With r²SCAN, we obtain for an I(Se) center (next to 4 In) in In4MnMgSe8 (R3m) (1 in every 16 substituted) (remark: not the ground state) a D(E) averaged from about 0.4 eV below to about 0.4 eV above EF of 0.086 states/eV per atom, a spin polarisation in the vicinity of the Fermi level of -32.55 %, a total magnetization of the cell of 9.571 Bohr magnetons and a highest spin moment of any atom of 4.479 Bohr magnetons.
With HISS, we obtain for Ag3Pt2 (P2/m) a D(E) averaged from about 0.4 eV below to about 0.4 eV above EF of 0.315 states/eV per atom.